| Crystal | Symmetry | Case | Functional | Density of states within about 0.4 eV of the Fermi level [states/eV per atom] | Spin polarisation near the Fermi level [%] | Largest spin moment on one atom [μB] |
|---|---|---|---|---|---|---|
| HfCrAl6 | P4/mmm | spins parallel | LDA | 0.457 | 15.19 | 1.579 |